First-principles data

SnMn2CdO6 (space group No. 146) by HSE06 -> heat of formation -1.61 eV per atom
Au3Ge (space group No. 221) by PBEsol -> heat of formation 0.07 eV per atom